First-principles data

Crystal; Space group; System; Method; Remark; Result
LaFeCoAsN; Cmc2_1, orthorhombic; -; DFT (PBEsol); -; "average DOS within approximately ±0.4 eV of the Fermi level 0.875 states/eV per atom; spin polarization near the Fermi level 7.88 %; largest single-site spin moment (m_max) 0.564 Bohr magnetons; ΔE_mix vs. Cmcm LaCo2AsN and Cmcm LaFe2AsN 7.290 meV/atom"
TaWSSe3; P3m1, trigonal; -; v2-sregTM; -; average DOS within approximately ±0.4 eV of the Fermi level 0.350 states/eV per atom
WRh3; P6_3/mmc, hexagonal; calcium at the tungsten position, 1 in 6; r2SCAN meta-GGA; -; average DOS within approximately ±0.4 eV of the Fermi level 0.673 states/eV per atom
CuZnCr4S8; I-4m2, tetragonal; neutral antisite sulfur on the chromium sublattice, 28-atom cell; OFR2; -; "average DOS within approximately ±0.4 eV of the Fermi level 0.215 states/eV per atom; spin polarization near the Fermi level 86.44 %; M_tot per cell 20 Bohr magnetons; largest single-site spin moment (m_max) 2.891 Bohr magnetons"
NbRu2Al; Fm-3m, cubic; silver at the aluminum position, 1 in 8; DFT-LDA; -; average DOS within approximately ±0.4 eV of the Fermi level 0.370 states/eV per atom
Fe2HfSi2; Pbcm, orthorhombic; -; DFT (PBEsol); -; "average DOS within approximately ±0.4 eV of the Fermi level 0.644 states/eV per atom; spin polarization near the Fermi level -8.86 %; largest single-site spin moment (m_max) 1.024 Bohr magnetons"
PtNi3Si2; P4mm; -; DFT (PBEsol); -; average DOS within approximately ±0.4 eV of the Fermi level 0.246 states/eV per atom
WTiMo2Te8; P1, triclinic; neutral tellurium vacancy defect (site 2 of 8), 24-atom cell; rVV10; doubtful: it relaxed to a cell whose proportions differ from the given one's by over 8%; average DOS within approximately ±0.4 eV of the Fermi level 0.274 states/eV per atom
La2Ag2SiSn; P3m1, trigonal; neutral nitrogen interstitial, 24-atom cell; HISS; -; average DOS within approximately ±0.4 eV of the Fermi level 0.212 states/eV per atom
alpha-SnO; P4/nmm, tetragonal; carbon at the oxygen position, 1 in 16; DFT-LDA; doubtful: the average over energy may be far from the value at the Fermi level itself, and can even change the other way; average DOS within approximately ±0.4 eV of the Fermi level 0.118 states/eV per atom
MgSnIn4Se8; R3m, rhombohedral; neutral indium vacancy defect (6-fold site), 28-atom cell; r2SCAN meta-GGA; -; average DOS within approximately ±0.4 eV of the Fermi level 0.136 states/eV per atom
SrLaAuIn; F-43m, cubic; neutral strontium vacancy defect, 32-atom cell; HISS; -; average DOS within approximately ±0.4 eV of the Fermi level 0.583 states/eV per atom
ScZnGaAl; Pmmm; -; r²SCAN+SOC; -; average DOS within approximately ±0.4 eV of the Fermi level 0.293 states/eV per atom
In3Ga3S8; Imm2, orthorhombic; -; HISS; -; average DOS within approximately ±0.4 eV of the Fermi level 0.239 states/eV per atom
Sn5SiGe6; P1, triclinic; neutral antisite germanium on the tin sublattice (next to 1 Ge, 2 Si and 1 Sn), 24-atom cell; HSE12s; -; average DOS within approximately ±0.4 eV of the Fermi level 0.053 states/eV per atom
Y2AgNi3Ge4; C222, orthorhombic; zinc at the germanium position (site 2 of 3), 1 in 12; vdW-DF-C09; -; average DOS within approximately ±0.4 eV of the Fermi level 0.496 states/eV per atom